Calculated properties

[r2SCAN] iridium dioxide, ultrathin sheet, biaxially strained in plane by +2%: mean distance to the nearest neighbour = 2.035 Å, height between the outermost atoms = 1.729 Å, shortest distance from O to its first shell of neighbours = 2.035 Å, longest distance from O to its first shell of neighbours = 2.035 Å
[MACE-MPA-0 (machine-learned potential)] InCu3O2 [Cmme]: bulk modulus = 68 GPa